Calculated properties

Formula; Space group; Method; Hole mass (harmonic mean over directions) [m_e]
ZrSnSe4; Cmc21; DFT-LDA; 0.476